First-principles data

Formula  Symmetry  Method  net spin moment [μ_B/atom]
EuCu2Sn2  C2/m, no. 12  r2SCAN meta-GGA  1.38